Simulation summary

Compound	Space group	Case	Theory	Remark	Specific surface energy [J m-2]	experimental value
cubic indium nitride (110) surface	-	7.0 Å film	PET-OMAD-S (machine-learned potential)	-	1.44	-
Ag2LiCl2Br	P3m1	(11-20) surface, 3.8 Å film	PBE	doubtful: it includes the strain energy of another functional's geometry	0.13	-
fcc cobalt (110) surface	-	8.6 Å film	LDA	doubtful: it includes the strain energy of another functional's geometry	3.86	Co (Fm-3m): mean surface energy = 2.282 J/m² (high temperature, near melting point)
β-NaFeO2-type zinc germanium nitride (100) surface	-	8.2 Å film	PET-OMAD-S (machine-learned potential)	-	1.67	-
B2 cesium hydride (110) surface	-	10.9 Å film	PBE	-	0.15	-
orthorhombic As2B3Sb (100) surface	Imm2, orthorhombic	6.9 Å film	MACE-MPA-0 (machine-learned potential)	-	0.80	-
tetragonal IrZr2 (101) surface	I4/mcm, tetragonal	4.3 Å film	LDA	doubtful: it includes the strain energy of another functional's geometry	1.99	-
tetragonal BaBrCl (100) surface	P4/nmm, tetragonal	9.9 Å film	PBEsol	doubtful: it includes the strain energy of another functional's geometry	0.28	-
CsCl-type cobalt monosilicide (110) surface	-	11.7 Å film	PBE	doubtful: it includes the strain energy of another functional's geometry	0.73	-
cubic MnTe (manganese telluride)	Fm-3m, cubic	(110) surface, 3.9 Å film	PBEsol	not the ground state	0.50	-
In6P5As	Cm	(010) surface, 6.3 Å film	PET-MAD-S 1.6 (machine-learned potential)	-	0.77	-
AgAl3	C2/m	(010) surface, 4.4 Å film	PW91	doubtful: it includes the strain energy of another functional's geometry	0.86	-
FeB-type hafnium monosilicide (001) surface	-	7.8 Å film	PBEsol	-	2.58	-
LiNbO3-type magnesium metasilicate (11-20) surface	-	4.8 Å film	r2SCAN	-	1.32	-
NaAsF6	Fm-3m	(001) surface, 4.0 Å film	LDA	doubtful: it includes the strain energy of another functional's geometry	0.14	-
monoclinic CoFe4 (100) surface	C2/m, monoclinic	10.5 Å film	PET-OMat-S (machine-learned potential)	-	2.58	-
LiRuGa2	Fm-3m	(110) surface, 4.3 Å film	PBEsol	doubtful: it includes the strain energy of another functional's geometry	1.10	-
rhombohedral RbSbF6 (rubidium hexafluoroantimonate)	R-3, rhombohedral	(11-20) surface, 15.5 Å film	r2SCAN	-	0.12	-
wurtzite copper(I) chloride (11-20) surface	-	5.7 Å film	LDA	doubtful: it includes the strain energy of another functional's geometry	0.14	-
bcc niobium (110) surface	-	9.4 Å film	revPBE	doubtful: it includes the strain energy of another functional's geometry	1.98	Nb (Im-3m): mean surface energy = 2.1 J/m² (high temperature, printed temperature unit doubtful)
orthorhombic HfSiTi (001) surface	Cmcm, orthorhombic	10.7 Å film	LDA	doubtful: it includes the strain energy of another functional's geometry	1.72	-
VCoNiSi3	R3m	(11-20) surface, 7.6 Å film	PBEsol	-	2.26	-
alpha-LiNOSi (100) surface	-	10.5 Å film	CHGNet 0.3.0 (machine-learned potential)	-	1.20	-
Ti5VC6	C2/m	(010) surface, 13.6 Å film	PBEsol	-	3.82	-
α-cristobalite silica (100) surface	-	4.9 Å film	LDA	-	0.83	SiO2 (amorphous): mean surface energy = 0.26 J/m² (296 K, total surface energy (enthalpy), heat of solution)
orthorhombic La4N2S3 (100) surface	Pnnm, orthorhombic	13.6 Å film	r2SCAN+D3(BJ)	-	1.35	-
TiIrSi2	Pmc21	(010) surface, 14.0 Å film	r2SCAN	doubtful: it includes the strain energy of another functional's geometry	1.63	-
TaNO	C2/m	(001) surface, 12.8 Å film	PBE	doubtful: it includes the strain energy of another functional's geometry	1.09	-
orthorhombic Al2GaSb3 (010) surface	Imm2, orthorhombic	6.5 Å film	LDA	doubtful: it includes the strain energy of another functional's geometry	0.78	-
cotunnite (lead chloride)	-	(100) surface, 15.1 Å film	PBEsol	-	0.41	-
orthorhombic Hf2MoPb2Zr (001) surface	Immm, orthorhombic	7.6 Å film	PBEsol	-	0.66	-
trigonal AuInTe2 (11-20) surface	P3m1, trigonal	6.8 Å film	LDA	doubtful: it includes the strain energy of another functional's geometry	0.29	-